First-principles data

At the r2SCAN ΔSCF on r2SCAN+rVV10 geometries level, a B atom (in BH2; bonded to 2 H, and to 3 Cu of the surface) of the adsorbed product of the step BH3 → BH2* + H* on pristine Cu(111) (coverage = 1.14/nm2) (remark: its lab check passed, but had no case like this; the product may have lower forms) shows a B 1s core-level binding energy (CLBE, Fermi-level reference, aligned to one measured peak) of 187.91 eV.